Simulation summary

formula, case, theory, remark, "Arrhenius activation energy Ea with the adsorbed state as initial state, T = 250 °C [eV]", log10 of the forward rate constant from the adsorbed state (s⁻¹) at 250 °C, log10 of the reaction probability per impingement at T = 250 °C
"hydroxylated monoclinic ZrO2(-111), with 4.5 bridging OH per nm², carrying the product of MoCl5 → MoCl4* + Cl*", "reaction MoCl4* + H2 → MoHCl3* + HCl, A = 1.33 nm², P = 10 Pa", transition-state theory on rev-vdW-DF2//r²SCAN+rVV10, not checked against measurements; an unconfirmed saddle; the precursor's own reaction is doubtful; the reference surface relaxed to a lower form; with estimated vibrations, 1.38, -0.9, -15.2